{"compound": "methylated amorphous SiO2 (a model of SiOCH), with 2.8 Si-CH3 and 1.4 OH per nm²", "system": "reaction O-H* + MoCl5 → O-MoCl4* + HCl at a full inhibitor layer of (dimethylamino)trimethylsilane (bound by SiMe3(NMe2) + H* → SiC3H9* + C2H7N; 0.7 per nm²), 1.45 nm² cell, gas at 10 Pa", "method": "transition-state theory on HSE06-D3(BJ)//r2SCAN+rVV10", "remark": "not checked against measurements; one patch of a glass that a learned potential made; the slab may have a lower form; with estimated vibrations", "log10 of the site-normalised net rate (s⁻¹) at 250 °C, parallel reactions not considered": -16.2, "log10 of the site-normalised net rate (s⁻¹) at 400 °C, parallel reactions not considered": -12.8, "log10 of the site-normalised net rate (s⁻¹) at 550 °C, parallel reactions not considered": -10.6}
{"compound": "clean (111) surface of copper", "system": "reaction [C4H4N]* + Hf(NMe2)4 → NMe2* + [C4H4N]Hf(NMe2)3* (Hf(NMe2)4 = tetrakis(dimethylamido)hafnium) at a full inhibitor layer of pyrrole (bound by pyrrole → C4H4N* + ½ H2; 4.0 per nm²), 1.48 nm² surface unit cell, gas-phase pressure of 10 Pa", "method": "transition-state theory on r2SCAN+rVV10", "remark": "not checked against measurements; a product has no bond to the surface, and might desorb; the product can fall back, so it assumes a further step that takes 1 s; with estimated vibrations", "log10 of the site-normalised net rate (s⁻¹) at 150 °C, parallel reactions not considered": -18.3, "log10 of the site-normalised net rate (s⁻¹) at 250 °C, parallel reactions not considered": -16.8, "log10 of the site-normalised net rate (s⁻¹) at 350 °C, parallel reactions not considered": -17.0}
{"compound": "a-Al2O3 with a surface OH coverage of 7.2 per nm²", "system": "reaction O-H* + MoCl5 → O-MoCl4* + HCl at a full inhibitor layer of ethanethiol (bound by EtSH + OH* → C2H5S* + H2O; 4.5 per nm²), 1.11 nm² surface unit cell, gas-phase pressure of 10 Pa", "method": "transition-state theory on HSE06-D3(BJ)//r2SCAN+rVV10", "remark": "not checked against measurements; an unconfirmed saddle; one patch of a glass that a learned potential made; the slab has a lower form; with estimated vibrations", "log10 of the site-normalised net rate (s⁻¹) at 250 °C, parallel reactions not considered": -11.3, "log10 of the site-normalised net rate (s⁻¹) at 400 °C, parallel reactions not considered": -9.3, "log10 of the site-normalised net rate (s⁻¹) at 550 °C, parallel reactions not considered": -8.0}
{"compound": "hydroxylated m-ZrO2(-111) surface (4.5 bridging OH/nm²)", "system": "reaction C5H7O2* + H2 → Hacac + H* at a full inhibitor layer of acetylacetone (enol) (bound by Hacac + OH* → C5H7O2* + H2O; 3.0 per nm²), 1.33 nm² surface unit cell, gas-phase pressure of 10 Pa", "method": "transition-state theory on r2SCAN+rVV10", "remark": "this method missed its lab check on layers' densities and losses; the loss may only thin the layer", "log10 of the site-normalised net rate (s⁻¹) at 150 °C, parallel reactions not considered": -24.6, "log10 of the site-normalised net rate (s⁻¹) at 250 °C, parallel reactions not considered": -19.1, "log10 of the site-normalised net rate (s⁻¹) at 350 °C, parallel reactions not considered": -15.5, "log10 of the site-normalised net rate (s⁻¹) at 450 °C, parallel reactions not considered": -12.9}